Simulation summary

When Zn substituting for Al (site 2 of 2) in ScInAl2O6 [R3] (1 in 8) is calculated with WC, the net spin moment of the cell is 1 μB and the largest spin moment on one atom is 0.101 μB. We ran DFT-PBEsol on substitutional N on the O site (N_O) (site 2 of 4) in tetragonal Ba₃Hf₂SnO₉ [P4/mmm, no. 123] (5.56% N doping) and found that its lattice constant a is 4.149 Å, its lattice constant c is 12.44 Å, its mean distance from the doped site to its 2 nearest neighbours is 2.105 Å and its change in volume per atom is 0.669 %. When a two-dimensional (2D) nanosheet of CdH₂O₂ is calculated with HSE06+D3(BJ), the ionization potential is 5.56 eV. We ran DFT-r2SCAN on a neutral Ge-site vacancy (V_Ge) (4-fold site) in cubic Ge₅SiN₈ [F4̄3m, no. 216] (28 atoms per supercell) and found that its calculated widest gap near the Fermi level is 2.089 eV and its calculated gap between filled and empty levels is 0.122 eV.